compound & case & functional & remark & ¹¹⁵In nuclear quadrupole coupling constant (C_Q) [MHz] \\
\hline
non-crystalline In$_2$O$_3$ & In atom (bonded to 5 O at 2.05 to 2.17 Å), non-defective cell, melt-quench realization 6 & r2SCAN with semicore states & such values missed their lab check, which had only other elements; a learned potential made the glass & -235 \\
amorphous In-Zn-O with In:Zn = 5:1 & In atom (bonded to 5 O; 2.26 Å from the defect) at an O vacancy with one H 4.1 Å away (charge +1; as H on metal; the missing O was bonded to 4 In; the metals nearest to the vacant site are In at 2.2 Å, In at 2.3 Å, In at 2.5 Å, In at 2.7 Å and Zn at 2.9 Å) & LAK on r2SCAN geometries & such values missed their lab check, which had only other elements; a learned potential made the glass & -195 \\